Calculations on rhombohedral Lu₆RuO₁₂ (R-3) with r²SCAN yield a density of states within about 0.4 eV of the Fermi level of 0.418 states/eV per atom, a spin polarisation near the Fermi level of 45.38 % and a largest spin moment on one atom of 1.511 μB.

With PBEsol+U, we obtain for orthorhombic CaCu₂O₃(100) (Pmmn) (8.1 Å thick film) (remark: doubtful: it includes the strain energy of another functional's geometry) a surface energy of 0.6 J/m².